Calculated properties

With r2SCAN, we obtain for Mg2Sc3MnS8 (R-3m) a density of states within about 0.4 eV of the Fermi level of 0.142 states/eV per atom, a spin polarisation near the Fermi level of 99.97 % and a largest spin moment on one atom of 3.757 μB.